Computed values

| formula | space group | system | method | result | measured |
|---|---|---|---|---|---|
| CsSrCO3F | P-6m2 | - | DFT-HSE06 | lattice constant a 5.397 Å; lattice constant c 4.955 Å; density 3.979 g/cm³; mean distance to the nearest neighbour 1.883 Å | - |
| AuPd₃W₂ | Pmm2, orthorhombic | +1.6% strain applied along the [001] axis | DFT-r2SCAN | lattice constant a 2.770 Å; lattice constant b 3.962 Å; lattice constant c 8.377 Å; density 15.96 g/cm³; mean distance to the nearest neighbour 2.740 Å; shortest distance from Pd to its first shell of neighbours 2.723 Å | - |
| BGa₃P₄ | P4̄m2, tetragonal | - | DFT-r2SCAN | lattice constant a 3.667 Å; lattice constant c 10.66 Å; density 3.986 g/cm³; mean distance to the nearest neighbour 2.242 Å | - |
| Fe₃PbSn₂ | P6̄m2, hexagonal | - | DFT-r2SCAN | lattice constant a 5.359 Å; lattice constant c 4.622 Å; density 8.845 g/cm³; mean distance to the nearest neighbour 2.665 Å | - |
| GeO₄V | I4̄, tetragonal | -1% strain applied along the [001] axis | DFT-HSE06 | lattice constant a 5.234 Å; lattice constant c 8.053 Å; density 2.824 g/cm³; mean distance to the nearest neighbour 1.748 Å; shortest distance from Ge to its first shell of neighbours 1.744 Å; longest distance from Ge to its first shell of neighbours 1.744 Å | - |
| magnesium monoxide (MgO) | Fm3̄m, cubic | - | DFT-r2SCAN | lattice constant a 4.195 Å; density 3.627 g/cm³; mean distance to the nearest neighbour 2.097 Å; shortest distance from Mg to its first shell of neighbours 2.097 Å; longest distance from Mg to its first shell of neighbours 2.097 Å | a = 4.2 Å (periclase, fully sintered), density 3.6 g/cm³ (periclase, specific gravity) |
| Al₃AsP₂ | I4̄m2, tetragonal | pressure: 3 GPa | DFT-r2SCAN | lattice constant a 3.875 Å; lattice constant c 16.43 Å; density 2.932 g/cm³; mean distance to the nearest neighbour 2.364 Å; shortest distance from Al to its first shell of neighbours 2.354 Å; longest distance from Al to its first shell of neighbours 2.410 Å | - |
| Ba₂Rh₂Zn | R3̄m, rhombohedral | - | DFT-r2SCAN | lattice constant a 4.512 Å; lattice constant c 28.24 Å; density 5.462 g/cm³; mean distance to the nearest neighbour 2.660 Å; shortest distance from Rh to its first shell of neighbours 2.611 Å; longest distance from Rh to its first shell of neighbours 2.734 Å | - |
| Al₃Nb₂TaTi₃W₃ | Imm2, orthorhombic | +1% (001) biaxial strain | DFT-r2SCAN | lattice constant a 4.571 Å; lattice constant b 13.71 Å; lattice constant c 6.321 Å; density 9.582 g/cm³; mean distance to the nearest neighbour 2.775 Å; shortest distance from Ta to its first shell of neighbours 2.775 Å | - |
| CNNaO | R3m, rhombohedral | pressure: 10 GPa | DFT-r2SCAN | lattice constant a 3.213 Å; lattice constant c 15.01 Å; density 2.412 g/cm³; mean distance to the nearest neighbour 1.457 Å; shortest distance from O to its first shell of neighbours 1.220 Å; longest distance from O to its first shell of neighbours 1.220 Å | CNNaO (F5_1 type, R3m) at ambient pressure: density 1.937 g/cm³; CNNaO (R3m) at ambient pressure: a = 3.576, c = 15.1 Å |
| Ni5In | Cmmm | - | DFT-r2SCAN | lattice constant a 3.657 Å; lattice constant b 10.81 Å; lattice constant c 3.624 Å; density 9.461 g/cm³; mean distance to the nearest neighbour 2.479 Å | - |
| AlCaSr₂ | P4mm, tetragonal | - | DFT-PBEsol | lattice constant a 3.885 Å; lattice constant c 9.991 Å; density 2.669 g/cm³; mean distance to the nearest neighbour 3.423 Å | - |
| Cd₅MgS₂Te₄ | P3m1, trigonal | - | DFT-r2SCAN | lattice constant a 4.469 Å; lattice constant c 21.83 Å; density 5.105 g/cm³; mean distance to the nearest neighbour 2.668 Å | - |
| B₂Ga₂P₅Sb | R3m, rhombohedral | pressure: 1.5 GPa | DFT-r2SCAN | lattice constant a 3.475 Å; lattice constant c 51.00 Å; density 4.089 g/cm³; mean distance to the nearest neighbour 2.149 Å; mean distance from the Sb site to its 4 nearest neighbours 2.773 Å | - |
| HfSnO4 | Cmmm | - | DFT-r2SCAN | lattice constant a 6.769 Å; lattice constant b 6.819 Å; lattice constant c 3.198 Å; density 8.128 g/cm³; mean distance to the nearest neighbour 2.071 Å | - |
| Li₂NaNb₃O₆ | Cm, monoclinic | - | DFT-r2SCAN | lattice constant a 5.057 Å; lattice constant b 8.758 Å; lattice constant c 5.759 Å; density 5.604 g/cm³; mean distance to the nearest neighbour 2.126 Å; β of the conventional cell 107.0 ° | - |
| Sc₆SiSn₂Te₃ | C2/m, monoclinic | pressure: 1.5 GPa | DFT-r2SCAN | lattice constant a 7.073 Å; lattice constant b 12.23 Å; lattice constant c 7.162 Å; density 5.209 g/cm³; mean distance to the nearest neighbour 2.809 Å; shortest distance from Sn to its first shell of neighbours 2.863 Å | - |
| Al6PAs5 | P-4m2 | - | DFT-r2SCAN | lattice constant a 3.990 Å; lattice constant c 16.92 Å; density 3.498 g/cm³; mean distance to the nearest neighbour 2.438 Å; shortest distance from As to its first shell of neighbours 2.451 Å; longest distance from As to its first shell of neighbours 2.453 Å | - |
| CdZn2S3 | I-4m2 | +2.25% biaxial strain in the (001) plane | DFT-r2SCAN | lattice constant a 3.990 Å; lattice constant c 16.35 Å; density 4.330 g/cm³; mean distance to the nearest neighbour 2.389 Å; shortest distance from Cd to its first shell of neighbours 2.533 Å; longest distance from Cd to its first shell of neighbours 2.533 Å | - |
| AtO₂Sb | Cmcm, orthorhombic | +2% (001) biaxial strain | r2SCAN+D3(BJ) | lattice constant a 3.904 Å; lattice constant b 21.55 Å; lattice constant c 3.954 Å; density 7.265 g/cm³; mean distance to the nearest neighbour 2.315 Å; shortest distance from Sb to its first shell of neighbours 1.974 Å | - |
| In₈PbSn | C2/m, monoclinic | -2.4% (010) biaxial strain | DFT-r2SCAN | lattice constant a 27.52 Å; lattice constant b 3.622 Å; lattice constant c 5.477 Å; density 7.718 g/cm³; mean distance to the nearest neighbour 3.248 Å; shortest distance from Sn to its first shell of neighbours 3.269 Å | - |
| SrMg2Ti2O7 | Imm2 | -3% uniaxial strain along [100] | DFT-r2SCAN | lattice constant a 3.841 Å; lattice constant b 16.69 Å; lattice constant c 4.139 Å; density 4.305 g/cm³; mean distance to the nearest neighbour 1.962 Å; shortest distance from Mg to its first shell of neighbours 1.964 Å | - |
| ordered Ge₃.₅Si₁.₅C₂ | R3m, rhombohedral | - | DFT-PBEsol | lattice constant a 3.449 Å; lattice constant c 63.03 Å; density 4.917 g/cm³; mean distance to the nearest neighbour 2.056 Å | - |
| BaBeCaSb₂ | Cmc2₁, orthorhombic | - | DFT-r2SCAN | lattice constant a 4.556 Å; lattice constant b 17.98 Å; lattice constant c 7.359 Å; density 4.737 g/cm³; mean distance to the nearest neighbour 2.914 Å; shortest distance from Sb to its first shell of neighbours 2.663 Å | - |
| HfS₆SnZr | R3, rhombohedral | - | r2SCAN+D3(BJ) | lattice constant a 6.343 Å; lattice constant c 17.77 Å; density 4.673 g/cm³; mean distance to the nearest neighbour 2.554 Å; shortest distance from Sn to its first shell of neighbours 2.568 Å; longest distance from Sn to its first shell of neighbours 2.568 Å | - |
| HfNbRuZn | I4/mmm | - | DFT-r2SCAN | lattice constant a 4.445 Å; lattice constant c 13.45 Å; density 10.94 g/cm³; mean distance to the nearest neighbour 2.768 Å; shortest distance from Ru to its first shell of neighbours 2.748 Å; longest distance from Ru to its first shell of neighbours 2.752 Å | - |
| MgZnO2 | P4/nmm | - | DFT-r2SCAN | lattice constant a 2.999 Å; lattice constant c 8.475 Å; density 5.303 g/cm³; mean distance to the nearest neighbour 2.101 Å; shortest distance from Zn to its first shell of neighbours 2.120 Å; longest distance from Zn to its first shell of neighbours 2.144 Å | - |
| BiSb₃Se₄Te₂ | Pm, monoclinic | - | r2SCAN+D3(BJ) | lattice constant a 7.208 Å; lattice constant b 4.133 Å; lattice constant c 10.20 Å; density 6.437 g/cm³; mean distance to the nearest neighbour 2.811 Å; β of the conventional cell 103.5 ° | - |
| K₂Se₄SnTh | P2/m, monoclinic | - | DFT-r2SCAN | lattice constant a 7.616 Å; lattice constant b 4.365 Å; lattice constant c 7.933 Å; density 4.931 g/cm³; mean distance to the nearest neighbour 3.034 Å; β of the conventional cell 108.0 ° | - |
| HfSnZr | P4/nmm, tetragonal | - | DFT-r2SCAN | lattice constant a 4.143 Å; lattice constant c 7.936 Å; density 9.468 g/cm³; mean distance to the nearest neighbour 2.950 Å | - |
| Hf2SnS3Se3 | P3m1 | -1.5% biaxial strain in the (0001) plane | r2SCAN+D3(BJ) | lattice constant a 3.646 Å; lattice constant c 18.31 Å; density 6.373 g/cm³; mean distance to the nearest neighbour 2.594 Å; shortest distance from S to its first shell of neighbours 2.531 Å; longest distance from S to its first shell of neighbours 2.566 Å | - |
| Al₃As₆Ga₂In | Pmm2, orthorhombic | - | DFT-r2SCAN | lattice constant a 4.060 Å; lattice constant b 12.19 Å; lattice constant c 5.746 Å; density 4.582 g/cm³; mean distance to the nearest neighbour 2.468 Å | - |